Relaxed structures from a DFT study of an adatom of Au on free-standing monolayer MoSi2N4

They can include metastable forms and reference structures, such as a clean host or a free molecule. Learned potentials proposed many of the starting structures, and made any amorphous part.

A slab (AuMo36N144Si72, charge -1), relaxed in r2SCAN+rVV10:
253
Lattice="17.3378 0 0 -8.6689 15.015 0 0 0 23" pbc="T T F"
N 1.445 0.834 6.634
N 4.334 0.834 6.636
N 7.224 0.834 6.637
N 10.114 0.834 6.636
N 13.003 0.834 6.634
N 15.893 0.84 6.615
N 0 3.338 6.632
N 2.89 3.337 6.636
N 5.779 3.337 6.637
N 8.669 3.337 6.637
N 11.558 3.337 6.636
N 14.448 3.338 6.632
N -1.445 5.84 6.634
N 1.445 5.839 6.635
N 4.334 5.839 6.637
N 7.224 5.839 6.637
N 10.113 5.839 6.637
N 13.003 5.839 6.635
N -2.89 8.342 6.634
N 0 8.342 6.634
N 2.889 8.341 6.635
N 5.779 8.342 6.636
N 8.669 8.342 6.636
N 11.559 8.341 6.635
N -4.334 10.844 6.634
N -1.445 10.844 6.634
N 1.444 10.844 6.634
N 4.333 10.843 6.632
N 7.224 10.844 6.634
N 10.115 10.843 6.632
N -5.778 13.346 6.632
N -2.889 13.347 6.635
N -0.001 13.347 6.635
N 2.888 13.346 6.632
N 5.774 13.344 6.615
N 8.674 13.344 6.615
Si -0.002 1.668 7.138
Si 2.887 1.667 7.139
Si 5.778 1.668 7.139
Si 8.67 1.668 7.139
Si 11.561 1.667 7.139
Si 14.45 1.668 7.138
Si -1.445 4.17 7.137
Si 1.443 4.17 7.138
Si 4.333 4.17 7.139
Si 7.224 4.171 7.139
Si 10.114 4.17 7.139
Si 13.005 4.17 7.138
Si -2.89 6.673 7.137
Si 0 6.673 7.137
Si 2.889 6.673 7.138
Si 5.779 6.674 7.139
Si 8.669 6.674 7.139
Si 11.559 6.673 7.138
Si -4.335 9.176 7.137
Si -1.445 9.176 7.137
Si 1.445 9.176 7.137
Si 4.334 9.177 7.138
Si 7.224 9.179 7.139
Si 10.113 9.177 7.138
Si -5.78 11.679 7.137
Si -2.89 11.678 7.137
Si 0 11.678 7.137
Si 2.89 11.679 7.137
Si 5.779 11.681 7.138
Si 8.669 11.681 7.138
Si -7.226 14.179 7.138
Si -4.336 14.18 7.138
Si -1.445 14.18 7.138
Si 1.446 14.18 7.138
Si 4.336 14.179 7.138
Si 7.224 14.181 7.105
N 7.224 14.181 8.826
N -0.005 1.669 8.866
N 2.888 1.668 8.87
N 5.778 1.668 8.87
N 8.669 1.668 8.87
N 11.56 1.667 8.87
N 14.453 1.669 8.866
N -1.445 4.172 8.868
N 1.444 4.17 8.869
N 4.334 4.17 8.87
N 7.224 4.171 8.87
N 10.114 4.17 8.87
N 13.004 4.17 8.869
N -2.89 6.674 8.869
N 0 6.674 8.869
N 2.889 6.674 8.869
N 5.779 6.674 8.87
N 8.669 6.674 8.87
N 11.559 6.673 8.869
N -4.334 9.176 8.869
N -1.445 9.176 8.869
N 1.444 9.176 8.869
N 4.335 9.177 8.869
N 7.224 9.177 8.87
N 10.113 9.177 8.869
N -5.778 11.678 8.868
N -2.889 11.678 8.869
N -0.001 11.678 8.869
N 2.888 11.678 8.868
N 5.776 11.682 8.866
N 8.672 11.682 8.866
N -7.226 14.176 8.866
N -4.336 14.181 8.869
N -1.445 14.18 8.869
N 1.446 14.181 8.869
N 4.336 14.176 8.866
Mo 2.884 -0.001 10.114
Mo 5.778 -0.001 10.114
Mo 8.67 -0.001 10.114
Mo 11.563 -0.001 10.114
Mo -1.445 2.501 10.113
Mo 1.441 2.499 10.114
Mo 4.332 2.501 10.115
Mo 7.224 2.502 10.115
Mo 10.116 2.501 10.115
Mo 13.007 2.499 10.114
Mo -2.889 5.004 10.113
Mo -0.001 5.004 10.113
Mo 2.888 5.004 10.114
Mo 5.779 5.005 10.115
Mo 8.669 5.005 10.115
Mo 11.56 5.004 10.114
Mo -4.334 7.508 10.114
Mo -1.445 7.508 10.114
Mo 1.444 7.508 10.114
Mo 4.334 7.509 10.114
Mo 7.224 7.51 10.115
Mo 10.114 7.509 10.114
Mo -5.78 10.011 10.113
Mo -2.89 10.01 10.114
Mo 0 10.01 10.114
Mo 2.89 10.011 10.113
Mo 5.781 10.015 10.114
Mo 8.667 10.015 10.114
Mo -7.226 12.513 10.113
Mo -4.335 12.512 10.113
Mo -1.445 12.512 10.114
Mo 1.445 12.512 10.113
Mo 4.336 12.513 10.113
Mo 7.224 12.543 10.104
Mo 5.806 15 10.104
Mo 8.642 15 10.104
N 7.224 14.181 11.287
N -0.013 1.658 11.361
N 2.886 1.666 11.359
N 5.778 1.667 11.359
N 8.669 1.667 11.359
N 11.562 1.666 11.359
N 14.461 1.658 11.361
N -1.445 4.172 11.357
N 1.444 4.17 11.357
N 4.333 4.171 11.359
N 7.224 4.171 11.359
N 10.115 4.171 11.359
N 13.004 4.17 11.357
N -2.89 6.674 11.358
N 0 6.674 11.358
N 2.889 6.674 11.358
N 5.779 6.674 11.359
N 8.669 6.674 11.359
N 11.559 6.674 11.358
N -4.334 9.176 11.358
N -1.445 9.176 11.358
N 1.444 9.176 11.358
N 4.334 9.176 11.357
N 7.224 9.18 11.359
N 10.114 9.176 11.357
N -5.778 11.678 11.356
N -2.89 11.678 11.358
N 0 11.678 11.358
N 2.888 11.678 11.357
N 5.782 11.695 11.361
N 8.666 11.695 11.361
N -7.24 14.175 11.361
N -4.335 14.18 11.357
N -1.445 14.18 11.358
N 1.445 14.18 11.357
N 4.35 14.175 11.361
Si -0.012 1.648 13.087
Si 14.46 1.648 13.087
Si 2.882 1.664 13.092
Si 5.777 1.667 13.091
Si 8.671 1.667 13.091
Si 11.566 1.664 13.092
Si -1.445 4.164 13.091
Si 1.44 4.166 13.089
Si 4.332 4.17 13.091
Si 7.224 4.171 13.092
Si 10.116 4.17 13.091
Si 13.008 4.166 13.089
Si -2.889 6.671 13.091
Si -0.001 6.671 13.091
Si 2.889 6.674 13.091
Si 5.779 6.676 13.091
Si 8.669 6.676 13.091
Si 11.559 6.674 13.091
Si -4.336 9.177 13.091
Si -1.445 9.176 13.091
Si 1.446 9.177 13.091
Si 4.336 9.183 13.089
Si 7.224 9.184 13.092
Si 10.112 9.183 13.089
Si -5.786 11.682 13.091
Si -2.892 11.679 13.091
Si 0.002 11.679 13.091
Si 2.896 11.682 13.091
Si 5.791 11.699 13.087
Si 8.657 11.699 13.087
Si -7.249 14.181 13.087
Si -4.342 14.179 13.089
Si -1.445 14.18 13.091
Si 1.452 14.179 13.089
Si 4.359 14.181 13.087
N 1.44 0.832 13.595
N 4.332 0.834 13.591
N 7.224 0.834 13.591
N 10.116 0.834 13.591
N 13.008 0.831 13.595
N 0 3.331 13.584
N 2.888 3.335 13.591
N 5.779 3.336 13.591
N 8.669 3.336 13.591
N 11.56 3.335 13.591
N 14.448 3.331 13.584
N -1.445 5.837 13.591
N 1.445 5.838 13.591
N 4.334 5.839 13.591
N 7.224 5.84 13.591
N 10.113 5.839 13.591
N 13.003 5.838 13.591
N -2.89 8.341 13.591
N 0 8.341 13.591
N 2.891 8.342 13.591
N 5.78 8.344 13.591
N 8.668 8.344 13.591
N 11.557 8.342 13.591
N -4.336 10.845 13.591
N -1.445 10.845 13.591
N 1.446 10.845 13.591
N 4.339 10.847 13.584
N 7.224 10.85 13.595
N 10.109 10.847 13.583
N -5.785 13.35 13.584
N -2.891 13.347 13.591
N 0.001 13.347 13.591
N 2.895 13.35 13.584
N 15.893 0.856 13.653
N 5.761 13.336 13.654
N 8.687 13.336 13.654
Si 7.224 14.181 14.107
Au 7.225 14.188 16.385

A slab (AuMo36N144Si72, charge -1), relaxed in HSE06:
253
Lattice="17.2989 0 0 -8.6494 14.9813 0 0 0 23" pbc="T T F"
N 1.442 0.832 6.622
N 4.325 0.832 6.625
N 7.208 0.833 6.625
N 10.091 0.832 6.625
N 12.974 0.832 6.622
N 15.857 0.838 6.602
N 0 3.331 6.62
N 2.883 3.329 6.625
N 5.766 3.329 6.625
N 8.649 3.329 6.625
N 11.532 3.329 6.625
N 14.415 3.331 6.62
N -1.442 5.827 6.623
N 1.442 5.826 6.624
N 4.325 5.826 6.625
N 7.208 5.826 6.625
N 10.091 5.826 6.625
N 12.974 5.826 6.624
N -2.883 8.323 6.623
N 0 8.323 6.623
N 2.883 8.323 6.624
N 5.766 8.323 6.625
N 8.649 8.323 6.625
N 11.533 8.323 6.624
N -4.324 10.819 6.623
N -1.442 10.82 6.623
N 1.441 10.819 6.623
N 4.323 10.819 6.62
N 7.208 10.82 6.622
N 10.092 10.819 6.62
N -5.765 13.316 6.62
N -2.883 13.317 6.624
N 0 13.317 6.624
N 2.881 13.316 6.62
N 5.761 13.314 6.602
N 8.654 13.314 6.602
Si -0.002 1.664 7.127
Si 2.881 1.663 7.129
Si 5.765 1.664 7.129
Si 8.65 1.664 7.129
Si 11.535 1.663 7.129
Si 14.418 1.664 7.127
Si -1.442 4.161 7.126
Si 1.44 4.16 7.128
Si 4.324 4.161 7.129
Si 7.208 4.161 7.129
Si 10.092 4.161 7.129
Si 12.976 4.16 7.128
Si -2.883 6.658 7.127
Si 0 6.658 7.127
Si 2.883 6.659 7.128
Si 5.766 6.659 7.129
Si 8.649 6.659 7.129
Si 11.533 6.659 7.128
Si -4.325 9.156 7.127
Si -1.442 9.155 7.127
Si 1.442 9.156 7.127
Si 4.325 9.157 7.128
Si 7.208 9.158 7.129
Si 10.091 9.157 7.128
Si -5.767 11.653 7.126
Si -2.884 11.652 7.127
Si 0 11.652 7.127
Si 2.884 11.653 7.127
Si 5.766 11.654 7.127
Si 8.65 11.654 7.127
Si -7.21 14.147 7.127
Si -4.326 14.148 7.128
Si -1.442 14.149 7.128
Si 1.443 14.148 7.128
Si 4.326 14.147 7.127
Si 7.208 14.149 7.093
N 7.208 14.149 8.813
N -0.005 1.666 8.855
N 2.881 1.664 8.86
N 5.766 1.664 8.86
N 8.65 1.664 8.86
N 11.534 1.664 8.86
N 14.421 1.666 8.855
N -1.442 4.162 8.857
N 1.441 4.16 8.859
N 4.324 4.161 8.86
N 7.208 4.161 8.86
N 10.091 4.161 8.86
N 12.975 4.16 8.859
N -2.883 6.659 8.859
N 0 6.659 8.859
N 2.883 6.659 8.859
N 5.766 6.659 8.86
N 8.649 6.659 8.86
N 11.533 6.659 8.859
N -4.324 9.155 8.859
N -1.442 9.155 8.859
N 1.441 9.155 8.859
N 4.325 9.157 8.859
N 7.208 9.157 8.86
N 10.09 9.157 8.859
N -5.766 11.652 8.857
N -2.883 11.652 8.859
N 0 11.652 8.859
N 2.882 11.652 8.857
N 5.763 11.656 8.855
N 8.653 11.656 8.855
N -7.21 14.144 8.855
N -4.326 14.149 8.859
N -1.442 14.149 8.859
N 1.443 14.149 8.859
N 4.326 14.144 8.855
Mo 2.878 -0.001 10.091
Mo 5.765 -0.001 10.09
Mo 8.651 -0.001 10.09
Mo 11.538 -0.001 10.091
Mo -1.442 2.494 10.089
Mo 1.438 2.493 10.091
Mo 4.322 2.496 10.092
Mo 7.208 2.496 10.091
Mo 10.093 2.496 10.092
Mo 12.978 2.493 10.091
Mo -2.883 4.993 10.09
Mo -0.001 4.993 10.09
Mo 2.882 4.993 10.09
Mo 5.766 4.994 10.091
Mo 8.65 4.994 10.091
Mo 11.534 4.993 10.09
Mo -4.325 7.491 10.09
Mo -1.442 7.491 10.09
Mo 1.441 7.491 10.09
Mo 4.325 7.492 10.09
Mo 7.208 7.493 10.092
Mo 10.091 7.492 10.09
Mo -5.767 9.988 10.089
Mo -2.883 9.988 10.09
Mo 0 9.988 10.09
Mo 2.884 9.988 10.09
Mo 5.768 9.993 10.091
Mo 8.647 9.993 10.091
Mo -7.21 12.486 10.089
Mo -4.326 12.484 10.09
Mo -1.442 12.484 10.09
Mo 1.443 12.484 10.09
Mo 4.327 12.486 10.089
Mo 7.208 12.516 10.078
Mo 5.793 14.966 10.079
Mo 8.622 14.966 10.078
N 7.208 14.149 11.247
N -0.014 1.652 11.325
N 2.879 1.662 11.322
N 5.765 1.664 11.322
N 8.65 1.664 11.322
N 11.536 1.662 11.322
N 14.43 1.652 11.325
N -1.442 4.162 11.319
N 1.441 4.161 11.32
N 4.323 4.161 11.322
N 7.208 4.161 11.322
N 10.092 4.161 11.322
N 12.975 4.161 11.32
N -2.883 6.658 11.321
N 0 6.658 11.321
N 2.883 6.659 11.321
N 5.766 6.659 11.322
N 8.65 6.659 11.322
N 11.533 6.659 11.321
N -4.325 9.155 11.321
N -1.442 9.155 11.321
N 1.441 9.155 11.321
N 4.325 9.156 11.32
N 7.208 9.16 11.322
N 10.091 9.156 11.32
N -5.766 11.652 11.319
N -2.883 11.652 11.321
N 0 11.652 11.321
N 2.882 11.652 11.319
N 5.77 11.67 11.325
N 8.646 11.67 11.325
N -7.225 14.143 11.325
N -4.326 14.149 11.32
N -1.442 14.148 11.321
N 1.442 14.149 11.32
N 4.342 14.143 11.325
Si -0.014 1.642 13.052
Si 14.429 1.642 13.051
Si 2.875 1.66 13.055
Si 5.764 1.663 13.055
Si 8.652 1.663 13.055
Si 11.54 1.66 13.055
Si -1.442 4.154 13.054
Si 1.436 4.156 13.052
Si 4.322 4.16 13.055
Si 7.208 4.162 13.055
Si 10.094 4.16 13.054
Si 12.979 4.156 13.052
Si -2.883 6.656 13.054
Si 0 6.656 13.054
Si 2.882 6.659 13.054
Si 5.766 6.661 13.055
Si 8.649 6.661 13.055
Si 11.533 6.659 13.054
Si -4.327 9.157 13.054
Si -1.442 9.155 13.054
Si 1.443 9.157 13.054
Si 4.327 9.163 13.052
Si 7.208 9.165 13.055
Si 10.089 9.163 13.052
Si -5.773 11.656 13.054
Si -2.885 11.653 13.054
Si 0.002 11.653 13.054
Si 2.89 11.656 13.053
Si 5.779 11.675 13.052
Si 8.637 11.676 13.051
Si -7.234 14.149 13.052
Si -4.332 14.147 13.052
Si -1.442 14.148 13.054
Si 1.449 14.147 13.052
Si 4.351 14.148 13.052
N 0 3.322 13.548
N 14.416 3.322 13.548
N 4.33 10.823 13.548
N 10.085 10.823 13.548
N -5.772 13.32 13.548
N 2.889 13.32 13.548
N 1.436 0.83 13.559
N 4.322 0.832 13.556
N 7.208 0.832 13.556
N 10.093 0.832 13.555
N 12.979 0.829 13.559
N 15.857 0.852 13.627
N 2.881 3.327 13.555
N 5.766 3.329 13.556
N 8.65 3.329 13.556
N 11.534 3.327 13.555
N -1.442 5.824 13.555
N 1.441 5.824 13.555
N 4.325 5.826 13.556
N 7.208 5.827 13.556
N 10.091 5.826 13.556
N 12.974 5.824 13.555
N -2.884 8.323 13.556
N 0 8.323 13.556
N 2.885 8.324 13.555
N 5.767 8.325 13.555
N 8.649 8.325 13.555
N 11.531 8.324 13.555
N -4.327 10.821 13.555
N -1.442 10.82 13.556
N 1.444 10.821 13.555
N 7.208 10.826 13.559
N -2.885 13.318 13.555
N 0.002 13.318 13.555
N 5.749 13.307 13.627
N 8.667 13.307 13.627
Si 7.208 14.149 14.097
Au 7.208 14.147 16.398

A slab (AuMo36N144Si72, charge -2, net moment 1 μB), relaxed in r2SCAN+rVV10:
253
Lattice="17.3378 0 0 -8.6689 15.015 0 0 0 23" pbc="T T F"
N 1.445 0.834 6.547
N 4.334 0.834 6.549
N 7.224 0.835 6.549
N 10.114 0.834 6.549
N 13.003 0.834 6.547
N 15.893 0.841 6.525
N 0 3.339 6.545
N 2.889 3.337 6.549
N 5.779 3.337 6.549
N 8.669 3.337 6.549
N 11.558 3.336 6.549
N 14.448 3.339 6.545
N -1.445 5.84 6.547
N 1.445 5.839 6.548
N 4.335 5.839 6.549
N 7.224 5.839 6.549
N 10.113 5.839 6.549
N 13.003 5.839 6.548
N -2.89 8.342 6.547
N 0 8.342 6.547
N 2.889 8.342 6.548
N 5.779 8.342 6.549
N 8.669 8.342 6.549
N 11.558 8.342 6.548
N -4.334 10.844 6.547
N -1.445 10.844 6.547
N 1.444 10.844 6.547
N 4.333 10.843 6.545
N 7.224 10.844 6.547
N 10.115 10.843 6.545
N -5.778 13.346 6.545
N -2.89 13.347 6.548
N 0 13.347 6.548
N 2.888 13.346 6.545
N 5.774 13.344 6.525
N 8.674 13.344 6.525
Si 7.224 14.181 7.023
Si -0.003 1.667 7.059
Si 2.887 1.667 7.061
Si 5.778 1.668 7.059
Si 8.67 1.668 7.059
Si 11.561 1.667 7.061
Si 14.45 1.667 7.059
Si -1.445 4.17 7.058
Si 1.443 4.17 7.059
Si 4.333 4.17 7.059
Si 7.224 4.171 7.059
Si 10.115 4.17 7.059
Si 13.005 4.17 7.059
Si -2.89 6.673 7.058
Si 0 6.673 7.058
Si 2.889 6.674 7.058
Si 5.779 6.675 7.059
Si 8.669 6.675 7.059
Si 11.559 6.674 7.058
Si -4.335 9.176 7.058
Si -1.445 9.176 7.057
Si 1.445 9.176 7.058
Si 4.335 9.178 7.059
Si 7.224 9.179 7.061
Si 10.113 9.178 7.059
Si -5.78 11.679 7.058
Si -2.89 11.678 7.058
Si 0 11.678 7.058
Si 2.89 11.679 7.058
Si 5.779 11.681 7.059
Si 8.669 11.681 7.059
Si -7.226 14.179 7.059
Si -4.337 14.18 7.059
Si -1.445 14.18 7.058
Si 1.447 14.18 7.059
Si 4.336 14.179 7.059
N 7.224 14.181 8.738
N -0.005 1.669 8.783
N 2.887 1.667 8.788
N 5.778 1.668 8.787
N 8.67 1.668 8.787
N 11.561 1.667 8.788
N 14.453 1.669 8.783
N -1.445 4.172 8.785
N 1.443 4.169 8.786
N 4.333 4.17 8.787
N 7.224 4.171 8.787
N 10.114 4.17 8.787
N 13.004 4.169 8.786
N -2.889 6.674 8.786
N 0 6.674 8.786
N 2.889 6.674 8.786
N 5.779 6.675 8.787
N 8.668 6.675 8.787
N 11.559 6.674 8.786
N -4.334 9.176 8.786
N -1.445 9.176 8.785
N 1.444 9.176 8.786
N 4.335 9.178 8.786
N 7.224 9.178 8.788
N 10.113 9.178 8.786
N -5.779 11.678 8.785
N -2.889 11.678 8.786
N 0 11.678 8.786
N 2.889 11.678 8.785
N 5.776 11.682 8.783
N 8.671 11.682 8.783
N -7.226 14.177 8.783
N -4.337 14.181 8.786
N -1.445 14.18 8.786
N 1.447 14.181 8.786
N 4.336 14.177 8.783
Mo 5.777 -0.001 10.03
Mo 8.671 -0.001 10.03
Mo 11.565 -0.001 10.033
Mo 1.44 2.498 10.033
Mo 4.331 2.501 10.032
Mo 7.224 2.502 10.031
Mo 10.117 2.501 10.032
Mo 13.008 2.498 10.033
Mo 15.893 2.499 10.032
Mo -2.889 5.004 10.03
Mo -0.001 5.004 10.03
Mo 2.888 5.004 10.03
Mo 5.778 5.005 10.031
Mo 8.669 5.005 10.031
Mo 11.56 5.004 10.03
Mo -4.334 7.508 10.03
Mo -1.445 7.507 10.03
Mo 1.444 7.508 10.03
Mo 4.334 7.51 10.03
Mo 7.224 7.511 10.032
Mo 10.114 7.51 10.03
Mo -5.78 10.011 10.03
Mo -2.89 10.01 10.03
Mo 0 10.01 10.03
Mo 2.89 10.011 10.03
Mo 5.781 10.017 10.033
Mo 8.667 10.017 10.033
Mo -4.336 12.513 10.03
Mo -1.445 12.512 10.03
Mo 1.446 12.513 10.03
Mo 4.337 12.514 10.032
Mo 7.224 12.545 10.021
Mo 10.111 12.514 10.032
Mo -5.786 15.013 10.033
Mo 5.807 14.999 10.021
Mo 8.641 14.999 10.021
N 7.224 14.181 11.192
N -0.014 1.656 11.281
N 2.885 1.666 11.276
N 5.778 1.668 11.274
N 8.669 1.668 11.274
N 11.563 1.666 11.276
N 14.462 1.656 11.281
N -1.445 4.172 11.273
N 1.444 4.171 11.274
N 4.333 4.171 11.274
N 7.224 4.171 11.274
N 10.115 4.171 11.274
N 13.004 4.171 11.273
N -2.889 6.674 11.274
N 0 6.674 11.274
N 2.889 6.674 11.274
N 5.779 6.675 11.274
N 8.669 6.675 11.274
N 11.559 6.674 11.274
N -4.334 9.176 11.274
N -1.445 9.176 11.274
N 1.444 9.176 11.274
N 4.334 9.177 11.273
N 7.224 9.181 11.276
N 10.114 9.177 11.274
N -5.778 11.678 11.273
N -2.89 11.678 11.274
N 0 11.678 11.274
N 2.888 11.678 11.273
N 5.783 11.697 11.281
N 8.665 11.697 11.281
N -7.242 14.175 11.281
N -4.335 14.181 11.273
N -1.445 14.18 11.274
N 1.445 14.181 11.273
N 4.352 14.175 11.281
Si -0.023 1.637 13.013
Si 14.471 1.637 13.013
Si 2.877 1.661 13.009
Si 5.775 1.666 13.006
Si 8.672 1.666 13.006
Si 11.571 1.661 13.009
Si -1.445 4.159 13.008
Si 1.438 4.163 13.006
Si 4.33 4.169 13.006
Si 7.224 4.171 13.006
Si 10.117 4.169 13.006
Si 13.01 4.163 13.005
Si -2.889 6.67 13.006
Si -0.001 6.67 13.006
Si 2.888 6.674 13.006
Si 5.779 6.678 13.006
Si 8.669 6.678 13.006
Si 11.559 6.674 13.006
Si -4.337 9.178 13.006
Si -1.445 9.176 13.006
Si 1.447 9.178 13.006
Si 4.338 9.186 13.005
Si 7.224 9.19 13.009
Si 10.11 9.186 13.006
Si -5.789 11.684 13.008
Si -2.893 11.68 13.006
Si 0.003 11.68 13.006
Si 2.899 11.684 13.008
Si 5.795 11.714 13.013
Si 8.653 11.714 13.013
Si -7.263 14.176 13.013
Si -4.345 14.179 13.005
Si -1.445 14.18 13.006
Si 1.455 14.179 13.005
Si 4.373 14.177 13.013
N 1.439 0.831 13.514
N 4.332 0.834 13.508
N 7.224 0.835 13.509
N 10.116 0.834 13.508
N 13.009 0.831 13.514
N 0 3.33 13.501
N 2.888 3.335 13.508
N 5.779 3.336 13.509
N 8.669 3.336 13.509
N 11.56 3.335 13.508
N 14.448 3.33 13.501
N -1.445 5.837 13.508
N 1.445 5.837 13.508
N 4.334 5.839 13.509
N 7.224 5.84 13.509
N 10.113 5.839 13.508
N 13.003 5.837 13.508
N -2.89 8.341 13.509
N 0 8.341 13.509
N 2.891 8.343 13.508
N 5.78 8.344 13.508
N 8.668 8.344 13.508
N 11.557 8.343 13.508
N -4.337 10.846 13.508
N -1.445 10.845 13.509
N 1.447 10.846 13.509
N 4.34 10.848 13.501
N 10.107 10.848 13.501
N 7.224 10.851 13.514
N -2.891 13.348 13.508
N 0.001 13.348 13.508
N -5.785 13.35 13.501
N 2.895 13.35 13.501
N 15.893 0.848 13.59
N 5.767 13.34 13.59
N 8.68 13.34 13.59
Si 7.224 14.181 14.178
Au 7.223 14.183 16.475
